Simulation summary

HISS run on rhombohedral potassium hexafluoroiridate(V) (space group R-3m, No. 166), (11-20) slab, 11.4 Å film finished: ionisation energy = 9.56 eV
HSE06 run on monoclinic Al2SrBa2As4(010) slab (space group C2/m, No. 12), 8.3 Å film finished: ionisation energy = 3.44 eV
r²SCAN run on Y2NiF8 (space group C2/m), (001) surface, 8.6 Å film finished: ionisation energy = 5.91 eV
PBEsol run on orthorhombic CdPb2S3(100) slab (space group Imm2, No. 44), 10.6 Å film finished: ionisation energy = 4.42 eV
SCAN+rVV10 run on YScInN3 (space group Pmmn), (010) surface, 4.7 Å film finished: ionisation energy = 4.00 eV
TASK run on orthorhombic lithium superoxide(001) slab (space group Pbca, No. 61), 11.0 Å film finished: ionisation energy = 4.98 eV
TASK run on LaLuO3 (space group R-3), (0001) surface, 10.2 Å film finished: ionisation energy = 2.33 eV
r²SCAN run on In4SeS3, sheet (remark: doubtful) finished: ionisation energy = 6.44 eV
r²SCAN run on monoclinic AlVO3(100) slab (space group P2_1/m, No. 11), 9.8 Å film (remark: not the ground state) finished: ionisation energy = 4.95 eV
r²SCAN run on tetragonal Tl2SeCl2Br4(101) slab (space group I4/m, No. 87), 17.4 Å film finished: ionisation energy = 6.85 eV
r²SCAN run on orthorhombic bismuth orthophosphate(100) slab (space group Cmcm, No. 63), 7.0 Å film finished: ionisation energy = 6.42 eV
HSEsol run on orthorhombic In2AsSb(110) slab (space group Pmc2_1, No. 26), 15.4 Å film finished: ionisation energy = 5.07 eV
LDA run on MgCuP (space group F-43m), (110) surface, 10.2 Å film finished: ionisation energy = 4.07 eV
rMGGAC run on h-BN (space group P63/mmc), sheet, 1 layer finished: ionisation energy = 6.17 eV
LDA run on trigonal Zn3CdSe2Te2(11-20) slab (space group P3m1, No. 156), 10.5 Å film finished: ionisation energy = 5.41 eV
vdW-DF2 run on Ni5O8 (space group C2/m), (100) surface, 13.5 Å film (remark: not the ground state) finished: ionisation energy = 5.38 eV
rev-vdW-DF2 run on NiO2 (space group P63mc), sheet, 4 layers finished: ionisation energy = 8.40 eV
LDA run on rhombohedral CsO3Cl(11-20) slab (space group R3m, No. 160), 9.5 Å film finished: ionisation energy = 6.61 eV
r²SCAN run on rhombohedral cadmium(II) sulfide(11-20) slab (space group R3m, No. 160), 10.3 Å film finished: ionisation energy = 6.29 eV; vs experiment: CdS (P63mc): ionisation energy = 7.21 eV
r²SCAN run on tetragonal dirubidium chromium tetrachloride(100) slab (space group I4/mmm, No. 139), 5.0 Å film finished: ionisation energy = 4.28 eV
r²SCAN run on monoclinic LaAcS4(010) slab (space group Cm, No. 8), 12.9 Å film finished: ionisation energy = 4.71 eV
r²SCAN+D3(BJ)-ATM run on Cu2SnSSe2 (space group Cmc21), (110) surface, 5.9 Å film finished: ionisation energy = 5.21 eV
AM05 run on 2H delafossite silver aluminium oxide(10-10) slab, 5.0 Å film finished: ionisation energy = 5.16 eV
PBEsol+U run on monoclinic nickel tungsten oxide(001) slab (space group P2_1/c, No. 14), 7.5 Å film (remark: doubtful: the cell's symmetry or starting geometry may have kept it from a lower structure) finished: ionisation energy = 6.65 eV